Computed values

amorphous InGaZnO4 (cooled at 270 K/ps), O atom (bonded to 1 In and 2 Ga; 3.56 Å from the defect) at interstitial H (charge +1; as a hydroxyl; nearest metals Zn at 2.6 Å, Zn at 2.6 Å, Zn at 2.7 Å, In at 2.9 Å and Ga at 3.1 Å) / r²SCAN (remark: not checked against measurements; a learned potential made the glass; without the cell's charged background, about 0.2 eV higher per unit of positive charge; with the core hole its sign may differ) / O 1s BE shift (initial state only) vs. mean O BE of the defect-free film -0.14 eV / defect-induced initial-state shift in the O 1s binding energy of the same atom 0.06 eV